{"compound": "PdAsSe", "space_group": "P2₁3", "method": "DFT (PBEsol)", "density [g/cm³]": 7.70, "energy above competing phases [meV/atom]": -42, "states at Fermi level [per eV per atom]": 0.49, "experimental value": "PdAsSe (kalungaite, Pa-3): density = 7.59 g/cm³ (calculated from X-ray cell, natural mineral)"}
{"compound": "Th₃AsN₃", "space_group": "R3̄", "method": "DFT (r2SCAN)", "density [g/cm³]": 8.86, "energy above competing phases [meV/atom]": 3, "cohesive energy [eV/atom]": 6.83}
{"compound": "NaAuGe3", "space_group": "I4mm", "method": "DFT (r2SCAN)", "density [g/cm³]": 7.00, "energy above competing phases [meV/atom]": 125, "cohesive energy [eV/atom]": 3.30, "states at Fermi level [per eV per atom]": 0.31}
{"compound": "HfTa₂", "space_group": "P6₃/mmc", "method": "DFT (r2SCAN)", "density [g/cm³]": 15.19, "energy above competing phases [meV/atom]": 70, "cohesive energy [eV/atom]": 7.36, "states at Fermi level [per eV per atom]": 1.66}
{"compound": "YIr3P", "space_group": "I4mm", "method": "DFT (r2SCAN)", "density [g/cm³]": 13.94, "energy above competing phases [meV/atom]": -5, "states at Fermi level [per eV per atom]": 0.51}
{"compound": "TmZnSn₂", "space_group": "P4/nmm", "method": "DFT (r2SCAN)", "density [g/cm³]": 8.69, "energy above competing phases [meV/atom]": 33, "states at Fermi level [per eV per atom]": 0.39}
{"compound": "C15 NaPt2", "space_group": "Fd-3m", "method": "DFT (r2SCAN)", "density [g/cm³]": 12.98, "energy above competing phases [meV/atom]": -195, "cohesive energy [eV/atom]": 4.58, "states at Fermi level [per eV per atom]": 0.35}
{"compound": "Kurrol's salt (NaPO3)", "space_group": "P21/c", "method": "DFT (r2SCAN)", "density [g/cm³]": 2.62, "energy above competing phases [meV/atom]": 10, "cohesive energy [eV/atom]": 4.99, "experimental value": "density = 2.5 g/cm³ (Kurrol's salt, monoclinic, single crystal, pycnometry or flotation)"}
{"compound": "Ti4TaN4", "space_group": "I4/m", "method": "DFT (r2SCAN)", "density [g/cm³]": 7.44, "energy above competing phases [meV/atom]": 40, "cohesive energy [eV/atom]": 6.79, "states at Fermi level [per eV per atom]": 0.40}
{"compound": "LiCo6Ge6", "space_group": "P6/mmm", "method": "DFT (r2SCAN)", "density [g/cm³]": 7.99, "energy above competing phases [meV/atom]": 18, "cohesive energy [eV/atom]": 4.21, "states at Fermi level [per eV per atom]": 0.35, "experimental value": "density = 7.67 g/cm³"}
{"compound": "Pd₃Ge₂", "space_group": "Cmcm", "method": "r²SCAN+rVV10", "density [g/cm³]": 9.87, "energy above competing phases [meV/atom]": 45, "cohesive energy [eV/atom]": 4.74, "states at Fermi level [per eV per atom]": 0.29}
{"compound": "TmCuO₂", "space_group": "R3̄m", "method": "DFT (r2SCAN)", "density [g/cm³]": 7.55, "energy above competing phases [meV/atom]": 26}